orthorhombic NaLi$_2$AgSe$_2$ (Ibam) / r2SCAN / electron band mass: 0.42 m₀
sillenite-type Bi$_{12}$SiO$_{20}$ / r2SCAN / electron band mass: 0.84 m₀ [expt.: electron mass = 14 m_e (photocarrier kinetic response)]
hexagonal MoSeS (P$\bar{6}$m2) / r2SCAN / electron band mass: 0.65 m₀
tetragonal AgZn$_2$InTe$_4$ (I$\bar{4}$2m) / r2SCAN+rVV10 / electron band mass: 0.10 m₀
monoclinic SnGeO$_3$ (C2/m) / r2SCAN / electron band mass: 0.78 m₀
CsYTe2 (R-3m) / r2SCAN+rVV10 / electron band mass: 0.47 m₀
orthorhombic Mn$_3$SeS$_2$ (Immm) / r2SCAN+rVV10 / electron band mass: 1.60 m₀
cubic Cs$_2$TlSbI$_6$ (Fm$\bar{3}$m) / r2SCAN / electron band mass: 0.24 m₀
monoclinic YH$_2$Se$_2$Br (P2$_1$/m) / r2SCAN / electron band mass: 0.76 m₀
rhombohedral Pb$_3$Se$_2$Br$_2$ (R$\bar{3}$m) / r2SCAN / electron band mass: 0.28 m₀
orthorhombic DyCrO$_3$ (Pnma) / r2SCAN+U / electron band mass: 1.33 m₀
HfPI (Pmmn) / r2SCAN+D4 / electron band mass: 1.29 m₀
orthorhombic RbPb$_2$Ta$_3$O$_{10}$ (Amm2) / r2SCAN / electron band mass: 0.61 m₀
orthorhombic RaS (Cmcm) / HSE06 with spin-orbit coupling where it matters / electron band mass: 0.48 m₀
monoclinic RbAuCl$_3$ (C2/m) / r2SCAN / electron band mass: 0.29 m₀
monoclinic Li$_4$Zn$_3$O$_5$ (C2) / r2SCAN / electron band mass: 0.43 m₀
monoclinic TlGa$_3$O$_6$ (Cm) / r2SCAN / electron band mass: 0.22 m₀
tetragonal AuBr (P4$_2$/ncm) / r2SCAN+D4 / electron band mass: 0.68 m₀
trigonal SiAsH (P3m1) / HSE06 with spin-orbit coupling where it matters / electron band mass: 0.29 m₀
orthorhombic YSc$_2$Se$_3$Cl$_3$ (Pmmn) / r2SCAN+rVV10 / electron band mass: 2.05 m₀
tetragonal Zn$_2$GeSe$_4$ (I$\bar{4}$2m) / r2SCAN / electron band mass: 0.49 m₀
cubic Rb$_2$AgSbCl$_6$ (Fm$\bar{3}$m) / r2SCAN / electron band mass: 0.37 m₀
monoclinic Ge$_2$HBr·2H$_2$O (Cm) / r2SCAN+rVV10 / electron band mass: 0.08 m₀
orthorhombic Ga$_7$As$_5$Se$_2$I$_2$ (Imm2) / r2SCAN+rVV10 / electron band mass: 0.14 m₀
orthorhombic ThAsBr (Pmmn) / r2SCAN+rVV10 / electron band mass: 1.16 m₀
cubic TiIrBi (F$\bar{4}$3m) / r2SCAN+D4 / electron band mass: 0.53 m₀
rhombohedral Sc$_2$CI$_2$ (R$\bar{3}$m) / r2SCAN+rVV10 / electron band mass: 0.78 m₀
trigonal Ag$_2$YBiS$_4$ (P3m1) / PBE / electron band mass: 0.22 m₀
InOBr (Pmmn) / r2SCAN+rVV10 / electron band mass: 0.29 m₀
monoclinic NaCrSnS$_4$ (Pm) / r2SCAN / electron band mass: 0.65 m₀
hexagonal Li$_2$Ba$_3$CuAs$_3$ (P$\bar{6}$m2) / r2SCAN+rVV10 / electron band mass: 0.80 m₀
monoclinic ordered Hg$_{0.5}$Zn$_{0.5}$I$_2$ (P2$_1$/m) / r2SCAN / electron band mass: 0.27 m₀